Compound & Symmetry & Case & Method & Result & experiment \\
\hline
wurtzite CdS & - & - & GGA-PBEsol & lowest ω_opt(Γ) (< 0 if imaginary) 44.07 cm^-1; average κL at 300 K 14.10 W/m·K; lattice thermal conductivity perpendicular to the c axis at 300 K 13.86 W/m·K; c-axis component of the lattice thermal conductivity tensor at 300 K 14.57 W/m·K; isotropic average of the lattice thermal conductivity tensor at 300 K in the absence of isotopic disorder 14.85 W/m·K & thermal conductivity = 0.2 W/(cm K) (300 K), thermal conductivity = 14 W/(m K) (greenockite, in the basal plane), thermal conductivity = 20 W/(m K) (along c, 300 K) \\
tetragonal TiPtCu2 & P4/mmm & lattice fixed to that of HfPtCu2 & r²SCAN & lowest ω_opt(Γ) (< 0 if imaginary) 90.47 cm^-1 & - \\
tetragonal CaMgZn2Al & I-4m2 & +1.5% biaxial strain parallel to (001) & SOGGA & lowest ω_opt(Γ) (< 0 if imaginary) 105.3 cm^-1 & - \\
orthorhombic BaCaPd2O6 & Amm2 & - & r2SCAN+D3(BJ) & lowest ω_opt(Γ) (< 0 if imaginary) 94.45 cm^-1 & - \\
orthorhombic Ta3Ru4Cu & Pmmm & under uniaxial strain of +1.5% in the [001] direction & MACE-MPA-0 (machine-learned potential) & lowest ω_opt(Γ) (< 0 if imaginary) 81.54 cm^-1 & - \\
InCoCu2Sn8 & I4/mmm & - & MACE-MPA-0 (machine-learned potential) & lowest ω_opt(Γ) (< 0 if imaginary) 39.67 cm^-1 & - \\
TaZnGa2 & P4/mmm & - & PET-OMAD-S (machine-learned potential) & lowest ω_opt(Γ) (< 0 if imaginary) 104.7 cm^-1 & - \\
monoclinic InAl3AsSb3 & Cm & pressure: 2 GPa & r²SCAN & lowest ω_opt(Γ) (< 0 if imaginary) 38.98 cm^-1 & - \\